DFT results

Within DFT-PBEsol, ScZrN2 (space group R-3m, #166) is found to have a bulk resistivity at room temperature of 11.5 μΩ-cm. MoPo2 (space group P63/mmc) (temperature: 600, bands: hse06, carriers: electrons, doping: 19) was studied in strained cells' stresses (r²SCAN+D4), where its AMSET input longitudinal modulus equals 68 GPa. kagome Fe3Sn2 (space group R-3m) was studied in DFT-r2SCAN, where its atomic volume equals 16.4 Å³/atom. Ba2Re2O9 (space group Pnma, #62) (temperature: 300) was studied in Boltzmann equation in r²SCAN, where its average phonon linewidth-to-frequency ratio at room temperature from the Boltzmann transport equation with r2SCAN equals 5.70 % and its relative coherence contribution to the lattice thermal conductivity at room temperature (BTE, r2SCAN) equals 51.00 %. The (1 1 1) surface of GeV2O4 (space group Fd-3m, #227) was studied in r²SCAN+U, where its E_vac − E_VBM equals 4.05 eV. Within r²SCAN+D4, VGaSi (space group Cmcm, #63) is found to have a calculated density of 6.15 g/cm3, a decomposition energy ΔE_d (compound minus competing phases) of 87 meV per atom and a DOS at the Fermi level of 0.34 per eV per atom. The (0001) surface of NbS (space group P-6m2, #187) was studied in DFT-r2SCAN, where its surface energy per unit area equals 1.07 J m-2. The (20-1) surface of K2Li4Lu4O9 (space group C2/m) was studied in DFT-r2SCAN, where its surface energy per unit area equals 1.03 J m-2. LaIrB (space group P21/c) was studied in DFT-r2SCAN, where its shear modulus G equals 34 GPa and its elastic modulus equals 92 GPa. Within r²SCAN+rVV10, Cu2Au2TiS4 (space group P42/mcm, #132) is found to have a calculated density of 5.57 g/cm3, a decomposition energy ΔE_d (compound minus competing phases) of 104 meV per atom and a cohesive energy per atom of 4.22 eV atom⁻¹. Within r²SCAN+rVV10, IrSiSe3 (space group P-31m) is found to have a calculated minimum direct band gap of 1.16 eV. Within Boltzmann equation in PET-OMat, on a structure that the potential relaxed and DFT didn't, Ta2VO6 (space group P42/mnm, #136) (temperature: 300) is found to have a Tr(κ_L)/3 at room temperature (BTE, ML interatomic potential) of 8.61 W m⁻¹ K⁻¹, a maximum directional lattice thermal conductivity κ_lat at room temperature (BTE with MLIP force constants) of 9.26 W m⁻¹ K⁻¹, a lowest principal lattice thermal conductivity (LTC) at room temperature from a phonon BTE calculation with a machine learning potential (MLP) of 7.29 W m⁻¹ K⁻¹, a max/min LTC anisotropy at room temperature (MLIP-BTE) of 1.27, an isotropic average of κ_l at room temperature in the absence of isotopic disorder (MLFF-based Boltzmann transport calculation) of 8.61 W m⁻¹ K⁻¹ and a mean frequency-normalised phonon linewidth at room temperature from MLIP-based Boltzmann transport of 2.50 %. Cu3In2GaO6 (space group P63/mcm, #193) was studied in r²SCAN+U, where its magnetic moment per atom equals 0.00 μB/atom. PtSi2S6 (space group P-31m, #162) was studied in r²SCAN+rVV10, where its calculated density equals 4.38 g/cm3, its decomposition energy ΔE_d (compound minus competing phases) equals 17 meV per atom and its cohesive energy per atom equals 4.45 eV atom⁻¹. Within DFT-r2SCAN, Na2Hf3S6 (space group C2/m, #12) is found to have a current spin polarisation (positive for majority spin) of 0.00 %, an ω_p,min over all directions of 1.01 eV, a maximum directional plasma frequency ω_p,max of 4.34 eV, a resistivity scaling figure of merit ρ_0 × λ of 22.3 10⁻¹⁶ Ω m², a product of bulk resistivity and mean free path along the most favourable axis of 15.2 10⁻¹⁶ Ω m² and a ρλ along the worst axis of 272.6 10⁻¹⁶ Ω m². Within DFT-HSE06, ZnTaNbO6 (space group P1, #1) is found to have a total (electronic + ionic) dielectric constant of 17.0.